Computed values

According to HSE06 ΔSCF on r2SCAN+rVV10 geometries, a Hf atom (in C3H11HfO6Ti; bonded to 4 O, and to 2 O of the surface) of the adsorbed product of the step Hf-O-H* + Ti(OMe)4 → Hf-O-Ti(OMe)3* + MeOH (earlier: HfCl4 binds at O-H and loses Cl as HCl, then H2O replaces the grafted group's Cl with OH, releasing HCl (three times)) on α-cristobalite SiO2(101) with 4.9 single silanols per nm² (coverage 0.61 per nm²) (remark: not checked against measurements; the product may have lower forms; less sure for a transition metal in a compound) has a ΔBE(Hf 4f7/2) vs. gas-phase HfCl4 (reference Hf bonded to 4 Cl) of -1.78 eV.
At the r2SCAN ΔSCF on r2SCAN+rVV10 geometries level, a surface Hf atom (bonded to 6 O, and to N of the adsorbate; 3.0 Å below the adsorbate-free surface's top heavy atom) beside reacted Zr(NMe2)4 (turned into C8H25N4Zr (with H from the slab, on Hf and O)) on amorphous HfO2 with 6.7 OH per nm² (coverage 0.84 per nm²) (remark: its lab check passed, but had no case like this; one small patch, and a learned potential made the glass; other products may be lower; less sure for a transition metal in a compound) shows a XPS chemical shift of Hf 4f7/2 from the substrate component of 0.36 eV, a Hf 4f7/2 BE shift from the substrate line (initial-state part only) of 0.39 eV and a Hf 4f7/2 XPS shift due to final-state effects, measured from the substrate's own peak of -0.03 eV.
At the r2SCAN ΔSCF on r2SCAN+rVV10 geometries level, a Hf atom (bonded to 10 C and 2 Cl, and to O of the surface) of intact adsorbed HfCp2Cl2 on amorphous Al2O3 surface at a coverage of 7.2 OH per nm² (at a coverage of 0.90/nm²) (remark: not checked against measurements; one small patch, and a learned potential made the glass; the surface is metastable, as it has a lower form; less sure for a transition metal in a compound) shows a core-level Hf 4f7/2 binding-energy shift (relative to Hf bonded to 2 Cl and 10 C in gaseous HfCp2Cl2) of -0.52 eV, an initial-state part of the Hf 4f7/2 shift (relative to Hf bonded to 2 Cl and 10 C in gaseous HfCp2Cl2) of 0.25 eV and a final-state (screening) part of the Hf 4f7/2 shift (relative to Hf bonded to 2 Cl and 10 C in gaseous HfCp2Cl2) of -0.77 eV.
According to PBEsol ΔSCF on r2SCAN+rVV10 geometries, a Hf atom (in C12H33HfN4; bonded to 4 N, and to O of the surface) of reacted Hf(NEtMe)4 (turned into C12H33HfN4 (with H from the slab, on O)) on (OH + H)/Si(100)-(2×1) (one pair per dimer, all OH on one side of the row) (at a coverage of 0.42/nm²) (remark: not checked against measurements; other products may be lower; less sure, as electrons probably drifted into a level that the hole pulls down; less sure for a transition metal in a compound) has a Hf 4f7/2 core-level shift (CLS) referenced to Hf coordinated by 4 N in the free Hf(NEtMe)4 molecule of -0.14 eV.
According to PBEsol ΔSCF on r2SCAN+rVV10 geometries, a Hf atom (bonded to 3 N and 5 C) of intact adsorbed HfCp(NMe2)3 on bare Mo(110) (coverage 0.89 per nm²) (remark: not checked against measurements; less sure for a transition metal in a compound) has a core-level Hf 4f7/2 binding-energy shift (relative to Hf bonded to 3 N and 5 C in gaseous HfCp(NMe2)3, after adding the adsorbate-free surface's work function) of 0.11 eV.
At the HSE06 ΔSCF on r2SCAN+rVV10 geometries level, a Hf atom (in Cl3Hf; bonded to 3 Cl, and to 2 N and Ga of the surface) of the adsorbed product of the step HfCl4 → HfCl3* + Cl* on pristine GaN(10-10) (at a coverage of 1.01/nm²) (remark: not checked against measurements; the product may have lower forms; less sure, as electrons probably drifted into a level that the hole pulls down; less sure for a transition metal in a compound) shows a ΔBE(Hf 4f7/2) vs. gas-phase HfCl4 (reference Hf bonded to 4 Cl) of -2.21 eV.
At the HSE06 ΔSCF on r2SCAN+rVV10 geometries level, a Hf atom (in C9H24HfN3; bonded to 3 N, and to 3 O of the surface) of the adsorbed product of the step O-H* + Hf(NEtMe)4 → O-Hf(NEtMe)3* + HNEtMe on OH-covered β-Ga2O3(010) (terminal hydroxyl density 5.8 nm⁻², bridging hydroxyl density 5.8 nm⁻²) (at a coverage of 0.73/nm²) (remark: not checked against measurements; the product may have lower forms; less sure for a transition metal in a compound) shows a Hf 4f7/2 core-level shift (CLS) referenced to Hf coordinated by 4 N in the free Hf(NEtMe)4 molecule of -0.09 eV.
At the RPBE ΔSCF on r2SCAN+rVV10 geometries level, a Hf atom (bonded to 4 Cl, and to O of the surface) of intact adsorbed HfCl4 on TiN(111), with a full layer of O in the places of the next N, and H on one O in three (coverage 1.08 per nm²) (remark: not checked against measurements; an idealized termination; less sure for a transition metal in a compound) shows a ΔE_B(Hf 4f7/2) relative to Hf bound to 4 Cl in HfCl4(g), with the adsorbate-free work function φ added to the Fermi-referenced E_B of -3.91 eV.
According to PBEsol ΔSCF on r2SCAN+rVV10 geometries, a Hf atom (in C6H18HfN3; bonded to 3 N, and to 3 Ru of the surface) of the adsorbed product of the step Hf(NMe2)4 → Hf(NMe2)3* + NMe2* on bare Ru(0001) slab (at a coverage of 0.99/nm²) (remark: not checked against measurements; the product may have lower forms; less sure for a transition metal in a compound) has a core-level Hf 4f7/2 binding-energy shift (relative to Hf bonded to 4 N in gaseous Hf(NMe2)4, after adding the adsorbate-free surface's work function) of -0.05 eV.
According to HSE06 ΔSCF on r2SCAN+rVV10 geometries, a Hf atom (in H6HfN3; bonded to 3 N, and to 2 N of the surface) of the adsorbed product of the step N-Hf(NH2)2(NEtMe)* + NH3 → N-Hf(NH2)3* + HNEtMe (earlier: Hf(NEtMe)4 binds at N-H and loses NEtMe as HNEtMe, then NH3 replaces the grafted group's NEtMe with NH2, releasing HNEtMe (twice)) on β-Si3N4(0001) with 6.0 NH2 and 6.0 NH per nm² (coverage 0.67 per nm²) (remark: not checked against measurements; the product may have lower forms; less sure for a transition metal in a compound) has a Hf 4f7/2 core-level shift (CLS) referenced to Hf coordinated by 4 N in the free Hf(NEtMe)4 molecule of -0.71 eV.
At the r2SCAN ΔSCF on r2SCAN+rVV10 geometries level, a Hf atom (in C6H18HfN3; bonded to 3 N, and to Ge of the surface) of the adsorbed product of the step Ge-H* + Hf(NMe2)4 → Ge-Hf(NMe2)3* + HNMe2 on Ge(100)-(2×1) with the dangling bond of every dimer atom saturated by one H (at a coverage of 0.78/nm²) (remark: not checked against measurements; the product may have lower forms; less sure, as electrons probably drifted into a level that the hole pulls down; less sure for a transition metal in a compound) shows a XPS chemical shift of Hf 4f7/2 with respect to Hf bonded to 4 N in TDMAHf vapor of -0.15 eV and a final-state (screening) part of the Hf 4f7/2 shift (relative to Hf bonded to 4 N in gaseous Hf(NMe2)4) of -1.48 eV.
According to RPBE ΔSCF on r2SCAN+rVV10 geometries, a Hf atom (in HfI3; bonded to 3 I, and to 3 Ir of the surface) of reacted HfI4 (split into HfI3 (on Ir) and I (on Ir)) on bare Ir(111) slab (at a coverage of 0.98/nm²) (remark: not checked against measurements; other products may be lower; less sure for a transition metal in a compound) has a ΔE_B(Hf 4f7/2) relative to Hf bound to 4 I in HfI4(g), with the adsorbate-free work function φ added to the Fermi-referenced E_B of -2.27 eV.